Relaxed structures from a DFT study of SiH2CH3 adsorbed on Co/Si-terminated CoSi(100) precovered with 0.6 iPr-dad per nm²

They can include metastable forms and reference structures, such as a clean host or a free molecule. Learned potentials proposed many of the starting structures, and made any amorphous part.

A slab (C9Co64H21N2Si65), relaxed in rev-vdW-DF2 with the first 64 atoms held:
161
Lattice="12.4992 0 0 0 12.4992 0 0 0 25" pbc="T T F"
Co 0 2.219 6
Co 6.25 2.219 6
Co 3.125 5.344 6
Co 9.374 5.344 6
Co 0 8.469 6
Co 6.25 8.469 6
Co 3.125 11.594 6
Co 9.374 11.594 6
Si 0.983 0 6.055
Si 7.232 0 6.055
Si 4.107 3.125 6.055
Si 10.357 3.125 6.055
Si 0.983 6.25 6.055
Si 7.232 6.25 6.055
Si 4.107 9.374 6.055
Si 10.357 9.374 6.055
Si 4.687 0.58 6.874
Si 10.937 0.58 6.874
Co 2.468 1.562 6.929
Co 8.718 1.562 6.929
Si 1.562 3.704 6.874
Si 7.812 3.704 6.874
Co 5.593 4.687 6.929
Co 11.842 4.687 6.929
Si 4.687 6.829 6.874
Si 10.937 6.829 6.874
Co 2.468 7.812 6.929
Co 8.718 7.812 6.929
Si 1.562 9.954 6.874
Si 7.812 9.954 6.874
Co 5.593 10.937 6.929
Co 11.842 10.937 6.929
Co 4.687 2.468 8.21
Co 10.937 2.468 8.21
Co 1.562 5.593 8.21
Co 7.812 5.593 8.21
Co 4.687 8.718 8.21
Co 10.937 8.718 8.21
Co 1.562 11.842 8.21
Co 7.812 11.842 8.21
Si 0.58 1.562 8.264
Si 6.829 1.562 8.264
Si 3.704 4.687 8.264
Si 9.954 4.687 8.264
Si 0.58 7.812 8.264
Si 6.829 7.812 8.264
Si 3.704 10.937 8.264
Si 9.954 10.937 8.264
Co 5.344 0 9.139
Co 11.594 0 9.139
Si 3.125 0.983 9.084
Si 9.374 0.983 9.084
Co 2.219 3.125 9.139
Co 8.469 3.125 9.139
Si 0 4.107 9.084
Si 6.25 4.107 9.084
Co 5.344 6.25 9.139
Co 11.594 6.25 9.139
Si 3.125 7.232 9.084
Si 9.374 7.232 9.084
Co 2.219 9.374 9.139
Co 8.469 9.374 9.139
Si 0 10.357 9.084
Si 6.25 10.357 9.084
Co 0.015 2.217 10.411
Co 6.248 2.211 10.411
Co 9.385 5.339 10.431
Co 3.134 5.35 10.426
Co 6.269 8.485 10.434
Co 12.497 8.454 10.44
Co 3.134 11.579 10.416
Co 9.371 11.584 10.444
Si 0.985 -0.001 10.485
Si 4.099 3.141 10.476
Si 10.354 3.12 10.484
Si 7.23 6.25 10.49
Si 0.983 6.252 10.501
Si 4.123 9.374 10.498
Si 10.357 9.357 10.512
Si 7.234 12.488 10.512
Si 4.671 0.582 11.288
Si 10.971 0.578 11.263
Co 2.474 1.548 11.293
Si 1.562 3.704 11.297
Si 7.812 3.678 11.313
Co 5.598 4.67 11.304
Co 11.856 4.652 11.299
Si 4.698 6.827 11.307
Si 10.954 6.824 11.299
Co 2.498 7.79 11.315
Co 8.731 7.803 11.33
Si 1.568 9.935 11.294
Si 7.845 9.956 11.324
Co 11.868 10.887 11.308
Co 8.745 1.524 11.364
Co 5.636 10.93 11.381
Co 4.689 2.512 12.583
Co 10.988 2.487 12.597
Co 1.604 5.617 12.621
Co 7.818 5.567 12.603
Co 4.76 8.746 12.632
Co 1.617 11.87 12.596
Si 6.768 1.603 12.662
Co 11.012 8.739 12.736
Si 3.71 10.933 12.742
Si 9.947 4.593 12.815
Si 9.978 10.979 12.751
Co 7.832 11.878 12.763
Si 0.627 1.566 12.854
Si 3.734 4.691 12.859
Si 0.635 7.775 12.878
Si 6.877 7.771 12.871
Co 11.642 12.451 13.345
Co 2.207 3.098 13.406
Co 5.329 6.212 13.422
Co 11.556 6.171 13.39
Si 9.427 7.061 13.389
Co 2.231 9.331 13.401
Si 9.608 0.932 13.505
Si 3.189 0.98 13.461
Co 8.336 3.023 13.527
Si 0.092 4.063 13.46
Si 6.271 4.082 13.5
Si 3.225 7.209 13.483
Co 8.545 9.265 13.508
Si 6.378 10.211 13.528
Si 0.134 10.309 13.474
Co 5.306 12.496 13.469
C 7.783 12.465 14.765
N 8.519 1.237 14.908
Si 10.317 9.198 14.942
N 5.72 11.207 14.972
H 8.548 9.365 15.074
C 6.358 12.436 15.168
H 8.346 11.66 15.268
H 4.032 10.068 15.379
H 10.648 10.546 15.547
H 8.842 3.76 15.742
H 10.475 3.033 15.843
H 5.997 0.561 15.993
C 4.767 10.646 15.973
H 3.567 12.461 16.12
H 10.427 6.974 16.168
C 8.855 1.652 16.302
C 9.475 3.043 16.301
H 6.008 8.877 16.264
C 10.74 8.011 16.356
H 10.722 0.555 16.463
H 11.831 8.019 16.511
H 7.889 1.703 16.84
C 4.017 11.7 16.776
C 5.538 9.672 16.863
C 9.77 0.651 17.01
H 9.32 12.15 17.088
H 9.568 3.417 17.332
H 10.261 8.367 17.283
H 3.203 11.209 17.328
H 6.327 10.198 17.424
H 4.666 12.2 17.511
H 4.854 9.2 17.584
H 9.989 1.003 18.029

A slab (C9Co64H21N2Si65), relaxed in rev-vdW-DF2 with the first 64 atoms held:
161
Lattice="12.4992 0 0 0 12.4992 0 0 0 25" pbc="T T F"
Co 0 2.219 6
Co 6.25 2.219 6
Co 3.125 5.344 6
Co 9.374 5.344 6
Co 0 8.469 6
Co 6.25 8.469 6
Co 3.125 11.594 6
Co 9.374 11.594 6
Si 0.983 0 6.055
Si 7.232 0 6.055
Si 4.107 3.125 6.055
Si 10.357 3.125 6.055
Si 0.983 6.25 6.055
Si 7.232 6.25 6.055
Si 4.107 9.374 6.055
Si 10.357 9.374 6.055
Si 4.687 0.58 6.874
Si 10.937 0.58 6.874
Co 2.468 1.562 6.929
Co 8.718 1.562 6.929
Si 1.562 3.704 6.874
Si 7.812 3.704 6.874
Co 5.593 4.687 6.929
Co 11.842 4.687 6.929
Si 4.687 6.829 6.874
Si 10.937 6.829 6.874
Co 2.468 7.812 6.929
Co 8.718 7.812 6.929
Si 1.562 9.954 6.874
Si 7.812 9.954 6.874
Co 5.593 10.937 6.929
Co 11.842 10.937 6.929
Co 4.687 2.468 8.21
Co 10.937 2.468 8.21
Co 1.562 5.593 8.21
Co 7.812 5.593 8.21
Co 4.687 8.718 8.21
Co 10.937 8.718 8.21
Co 1.562 11.842 8.21
Co 7.812 11.842 8.21
Si 0.58 1.562 8.264
Si 6.829 1.562 8.264
Si 3.704 4.687 8.264
Si 9.954 4.687 8.264
Si 0.58 7.812 8.264
Si 6.829 7.812 8.264
Si 3.704 10.937 8.264
Si 9.954 10.937 8.264
Co 5.344 0 9.139
Co 11.594 0 9.139
Si 3.125 0.983 9.084
Si 9.374 0.983 9.084
Co 2.219 3.125 9.139
Co 8.469 3.125 9.139
Si 0 4.107 9.084
Si 6.25 4.107 9.084
Co 5.344 6.25 9.139
Co 11.594 6.25 9.139
Si 3.125 7.232 9.084
Si 9.374 7.232 9.084
Co 2.219 9.374 9.139
Co 8.469 9.374 9.139
Si 0 10.357 9.084
Si 6.25 10.357 9.084
Co 0.012 2.216 10.423
Co 6.267 2.207 10.415
Co 3.136 5.34 10.428
Co 9.39 5.356 10.433
Co 6.257 8.478 10.427
Co 12.495 8.459 10.446
Co 3.146 11.591 10.421
Co 9.387 11.58 10.418
Si 7.236 -0.001 10.473
Si 4.106 3.127 10.473
Si 10.356 3.134 10.486
Si 0.985 6.244 10.499
Si 7.228 6.254 10.495
Si 4.112 9.375 10.503
Si 10.358 9.363 10.517
Si 0.992 12.493 10.482
Si 4.711 0.567 11.294
Si 10.938 0.579 11.276
Co 2.479 1.543 11.341
Co 8.735 1.533 11.294
Si 1.578 3.694 11.321
Si 7.812 3.688 11.292
Co 5.598 4.661 11.301
Co 11.86 4.662 11.308
Si 4.696 6.822 11.304
Si 10.958 6.836 11.311
Co 2.491 7.783 11.316
Co 8.725 7.808 11.338
Si 1.577 9.94 11.298
Si 7.82 9.939 11.313
Co 11.871 10.902 11.319
Co 5.591 10.953 11.355
Co 4.69 2.452 12.555
Co 10.971 2.495 12.604
Co 1.604 5.599 12.624
Co 7.829 5.58 12.605
Co 4.747 8.736 12.637
Co 1.635 11.866 12.601
Co 7.84 11.853 12.577
Si 0.578 1.571 12.74
Si 6.83 1.534 12.794
Si 3.723 4.643 12.839
Co 11.001 8.767 12.756
Si 9.952 10.98 12.75
Si 9.981 4.638 12.858
Si 0.629 7.782 12.86
Si 6.862 7.782 12.876
Si 3.756 10.912 12.852
Co 8.432 3.049 13.401
Co 5.324 6.183 13.405
Co 11.569 6.204 13.414
Si 9.429 7.085 13.404
Co 2.228 9.324 13.404
Co 11.588 12.466 13.368
Si 3.215 0.867 13.486
Si 9.461 0.945 13.452
Co 2.195 3.067 13.538
Si 6.306 4.029 13.454
Si 0.078 4.077 13.487
Si 3.222 7.185 13.473
Co 8.523 9.288 13.518
Si 0.131 10.328 13.462
Si 6.346 10.307 13.47
Co 5.353 12.453 13.62
Si 10.253 9.169 14.998
N 2.67 1.606 15.058
H 8.508 9.387 15.087
H 0.772 0.744 15.167
N 5.618 0.619 15.372
H 7.403 12.054 15.401
H 10.589 11.589 15.742
C 3.712 2.156 15.83
C 1.542 1.061 15.897
H 10.455 7.971 15.888
C 4.992 1.655 15.978
H 2.381 11.551 15.967
C 6.753 0.029 16.152
C 10.718 10.587 16.181
H 7.893 1.891 16.26
H 0.687 3.032 16.252
H 3.434 2.988 16.482
H 11.761 10.48 16.519
H 5.64 10.691 16.508
C 2.014 12.326 16.659
C 0.924 2.114 16.81
H 5.56 2.176 16.756
C 7.619 1.041 16.907
H 10.064 10.494 17.065
C 6.216 11.436 17.078
H 8.548 0.537 17.212
H 12.486 1.717 17.227
H 1.178 11.904 17.236
H 2.824 0.082 17.36
H 7.048 10.921 17.582
H 1.583 2.369 17.654
H 7.142 1.426 17.821
H 5.556 11.868 17.848

A slab (C9Co64H21N2Si65), relaxed in rev-vdW-DF2 with the first 64 atoms held:
161
Lattice="12.4992 0 0 0 12.4992 0 0 0 25" pbc="T T F"
Co 0 2.219 6
Co 6.25 2.219 6
Co 3.125 5.344 6
Co 9.374 5.344 6
Co 0 8.469 6
Co 6.25 8.469 6
Co 3.125 11.594 6
Co 9.374 11.594 6
Si 0.983 0 6.055
Si 7.232 0 6.055
Si 4.107 3.125 6.055
Si 10.357 3.125 6.055
Si 0.983 6.25 6.055
Si 7.232 6.25 6.055
Si 4.107 9.374 6.055
Si 10.357 9.374 6.055
Si 4.687 0.58 6.874
Si 10.937 0.58 6.874
Co 2.468 1.562 6.929
Co 8.718 1.562 6.929
Si 1.562 3.704 6.874
Si 7.812 3.704 6.874
Co 5.593 4.687 6.929
Co 11.842 4.687 6.929
Si 4.687 6.829 6.874
Si 10.937 6.829 6.874
Co 2.468 7.812 6.929
Co 8.718 7.812 6.929
Si 1.562 9.954 6.874
Si 7.812 9.954 6.874
Co 5.593 10.937 6.929
Co 11.842 10.937 6.929
Co 4.687 2.468 8.21
Co 10.937 2.468 8.21
Co 1.562 5.593 8.21
Co 7.812 5.593 8.21
Co 4.687 8.718 8.21
Co 10.937 8.718 8.21
Co 1.562 11.842 8.21
Co 7.812 11.842 8.21
Si 0.58 1.562 8.264
Si 6.829 1.562 8.264
Si 3.704 4.687 8.264
Si 9.954 4.687 8.264
Si 0.58 7.812 8.264
Si 6.829 7.812 8.264
Si 3.704 10.937 8.264
Si 9.954 10.937 8.264
Co 5.344 0 9.139
Co 11.594 0 9.139
Si 3.125 0.983 9.084
Si 9.374 0.983 9.084
Co 2.219 3.125 9.139
Co 8.469 3.125 9.139
Si 0 4.107 9.084
Si 6.25 4.107 9.084
Co 5.344 6.25 9.139
Co 11.594 6.25 9.139
Si 3.125 7.232 9.084
Si 9.374 7.232 9.084
Co 2.219 9.374 9.139
Co 8.469 9.374 9.139
Si 0 10.357 9.084
Si 6.25 10.357 9.084
Co 0.013 2.216 10.412
Co 6.249 2.209 10.411
Co 3.134 5.35 10.425
Co 9.386 5.338 10.432
Co 6.27 8.487 10.434
Co 12.496 8.454 10.44
Co 3.133 11.58 10.416
Co 9.373 11.584 10.449
Si 0.984 0.001 10.484
Si 4.099 3.14 10.476
Si 10.354 3.116 10.486
Si 0.984 6.252 10.5
Si 7.229 6.25 10.486
Si 4.123 9.375 10.497
Si 10.355 9.359 10.514
Si 7.236 12.486 10.515
Si 4.67 0.582 11.287
Si 10.967 0.573 11.271
Co 2.474 1.549 11.292
Si 1.561 3.704 11.297
Si 7.811 3.676 11.31
Co 5.596 4.67 11.303
Co 11.857 4.654 11.3
Si 4.696 6.827 11.306
Si 10.957 6.826 11.296
Co 2.496 7.79 11.313
Co 8.728 7.807 11.324
Si 1.569 9.937 11.289
Si 7.848 9.959 11.328
Co 11.866 10.887 11.306
Co 8.747 1.521 11.369
Co 5.638 10.931 11.381
Co 4.69 2.512 12.584
Co 10.988 2.482 12.602
Co 1.604 5.617 12.622
Co 7.811 5.565 12.598
Co 4.759 8.746 12.629
Co 1.618 11.874 12.594
Si 6.769 1.6 12.661
Co 11.01 8.733 12.745
Si 3.71 10.935 12.738
Si 9.949 4.591 12.8
Si 9.986 10.97 12.78
Co 7.838 11.882 12.774
Si 0.626 1.564 12.853
Si 3.733 4.691 12.859
Si 0.636 7.775 12.881
Si 6.874 7.774 12.864
Co 2.206 3.098 13.406
Co 5.328 6.214 13.421
Co 11.549 6.175 13.394
Si 9.414 7.046 13.364
Co 2.233 9.333 13.396
Si 0.141 10.308 13.449
Co 11.641 12.443 13.36
Si 9.611 0.94 13.538
Si 3.188 0.983 13.461
Co 8.339 3.027 13.518
Si 0.09 4.063 13.461
Si 6.268 4.082 13.498
Si 3.224 7.21 13.482
Co 8.548 9.264 13.512
Si 6.379 10.211 13.527
Co 5.301 12.495 13.47
C 7.76 12.48 14.772
N 8.476 1.26 14.912
Si 10.287 9 14.979
N 5.71 11.198 14.971
H 8.555 9.343 15.084
C 6.335 12.432 15.175
H 8.331 11.685 15.282
H 4.037 10.035 15.372
H 9.001 3.836 15.563
H 10.376 7.768 15.848
H 10.892 11.336 15.776
H 10.481 2.899 15.936
H 5.967 0.543 16.007
C 4.759 10.627 15.968
H 3.529 12.423 16.1
C 10.905 10.319 16.198
C 8.627 1.812 16.289
C 9.446 3.093 16.256
H 6.027 8.88 16.275
H 11.937 10.087 16.505
H 7.6 2.071 16.615
C 3.986 11.671 16.762
C 5.538 9.668 16.867
H 10.256 0.569 17.015
H 10.265 10.282 17.095
C 9.218 0.815 17.284
H 9.466 3.555 17.254
H 3.176 11.17 17.31
H 8.641 12.38 17.338
H 6.314 10.21 17.434
H 4.621 12.184 17.501
H 4.857 9.187 17.584
H 9.223 1.264 18.288

A slab (C9Co64H21N2Si65), relaxed in rev-vdW-DF2 with the first 64 atoms held:
161
Lattice="12.4992 0 0 0 12.4992 0 0 0 25" pbc="T T F"
Co 0 2.219 6
Co 6.25 2.219 6
Co 3.125 5.344 6
Co 9.374 5.344 6
Co 0 8.469 6
Co 6.25 8.469 6
Co 3.125 11.594 6
Co 9.374 11.594 6
Si 0.983 0 6.055
Si 7.232 0 6.055
Si 4.107 3.125 6.055
Si 10.357 3.125 6.055
Si 0.983 6.25 6.055
Si 7.232 6.25 6.055
Si 4.107 9.374 6.055
Si 10.357 9.374 6.055
Si 4.687 0.58 6.874
Si 10.937 0.58 6.874
Co 2.468 1.562 6.929
Co 8.718 1.562 6.929
Si 1.562 3.704 6.874
Si 7.812 3.704 6.874
Co 5.593 4.687 6.929
Co 11.842 4.687 6.929
Si 4.687 6.829 6.874
Si 10.937 6.829 6.874
Co 2.468 7.812 6.929
Co 8.718 7.812 6.929
Si 1.562 9.954 6.874
Si 7.812 9.954 6.874
Co 5.593 10.937 6.929
Co 11.842 10.937 6.929
Co 4.687 2.468 8.21
Co 10.937 2.468 8.21
Co 1.562 5.593 8.21
Co 7.812 5.593 8.21
Co 4.687 8.718 8.21
Co 10.937 8.718 8.21
Co 1.562 11.842 8.21
Co 7.812 11.842 8.21
Si 0.58 1.562 8.264
Si 6.829 1.562 8.264
Si 3.704 4.687 8.264
Si 9.954 4.687 8.264
Si 0.58 7.812 8.264
Si 6.829 7.812 8.264
Si 3.704 10.937 8.264
Si 9.954 10.937 8.264
Co 5.344 0 9.139
Co 11.594 0 9.139
Si 3.125 0.983 9.084
Si 9.374 0.983 9.084
Co 2.219 3.125 9.139
Co 8.469 3.125 9.139
Si 0 4.107 9.084
Si 6.25 4.107 9.084
Co 5.344 6.25 9.139
Co 11.594 6.25 9.139
Si 3.125 7.232 9.084
Si 9.374 7.232 9.084
Co 2.219 9.374 9.139
Co 8.469 9.374 9.139
Si 0 10.357 9.084
Si 6.25 10.357 9.084
Co 0.018 2.21 10.416
Co 6.269 2.216 10.42
Co 3.134 5.342 10.426
Co 9.398 5.348 10.42
Co 6.259 8.466 10.423
Co 12.495 8.461 10.442
Co 3.138 11.588 10.428
Co 9.382 11.599 10.426
Si 7.234 0.007 10.49
Si 4.114 3.116 10.482
Si 10.363 3.124 10.479
Si 0.982 6.255 10.496
Si 7.231 6.26 10.473
Si 4.109 9.367 10.497
Si 10.355 9.364 10.514
Si 0.986 12.497 10.495
Si 4.697 0.564 11.305
Si 10.951 0.58 11.286
Co 2.494 1.539 11.311
Si 1.561 3.694 11.295
Si 7.834 3.688 11.293
Co 5.598 4.666 11.336
Co 11.861 4.654 11.293
Si 4.707 6.819 11.321
Si 10.953 6.835 11.302
Co 2.493 7.788 11.318
Co 8.723 7.812 11.326
Si 1.572 9.939 11.304
Si 7.818 9.941 11.316
Co 5.608 10.905 11.311
Co 11.86 10.895 11.321
Co 8.718 1.582 11.353
Co 7.801 5.566 12.544
Co 4.755 2.484 12.601
Co 10.991 2.485 12.592
Co 1.594 5.619 12.616
Co 4.75 8.729 12.627
Co 1.615 11.864 12.609
Co 7.828 11.857 12.606
Si 3.702 4.695 12.737
Co 10.996 8.749 12.745
Si 9.942 10.972 12.742
Si 9.961 4.633 12.794
Si 3.739 10.924 12.844
Si 6.875 1.53 12.853
Si 0.619 1.551 12.86
Si 0.622 7.779 12.875
Si 6.856 7.771 12.868
Co 2.224 3.085 13.4
Co 11.55 6.18 13.394
Si 9.406 7.069 13.395
Co 2.225 9.325 13.411
Co 5.338 12.445 13.425
Co 11.584 12.458 13.371
Si 9.467 0.931 13.469
Si 3.226 0.954 13.471
Si 6.329 3.991 13.483
Si 0.093 4.06 13.458
Co 5.319 6.194 13.532
Si 3.214 7.206 13.495
Co 8.514 9.274 13.517
Si 0.122 10.317 13.478
Si 6.341 10.311 13.464
Co 8.465 3.075 13.615
Si 10.28 9.269 14.956
N 5.788 4.736 15.056
H 8.535 9.397 15.091
H 3.881 3.891 15.159
N 8.716 3.71 15.378
H 10.439 2.552 15.457
H 10.616 10.631 15.528
C 6.832 5.274 15.833
C 4.653 4.2 15.892
H 5.5 2.195 15.959
C 8.104 4.753 15.988
C 9.801 3.067 16.188
H 3.817 6.179 16.247
H 10.386 7.066 16.19
H 11.066 4.843 16.29
C 10.732 8.093 16.367
H 8.576 1.302 16.538
H 6.561 6.108 16.484
H 11.826 8.074 16.491
C 5.109 2.958 16.651
C 4.044 5.257 16.805
H 8.671 5.256 16.779
C 10.708 4.037 16.949
C 9.182 2.018 17.113
H 4.256 2.521 17.192
H 3.102 4.87 17.219
H 11.589 3.477 17.299
H 10.287 8.466 17.304
H 5.894 3.207 17.38
H 9.972 1.46 17.639
H 4.704 5.505 17.649
H 10.232 4.482 17.836
H 8.533 2.497 17.864
